Simulation summary

formula	space group	system	method	remark	result	experimental value
La2SeSTe4	Amm2	two-dimensional structure, 2 ML	rVV10	doubtful: the differences between the cells may be largely numerical noise or rounding	workfunction 5.05 eV	-
CdAs2	I4_122	-	HSE06	doubtful	theoretical largest energy gap near the Fermi level 0.926 eV; theoretical energy gap between occupied and unoccupied states 0.926 eV	band gap = 1.0 eV (298 K)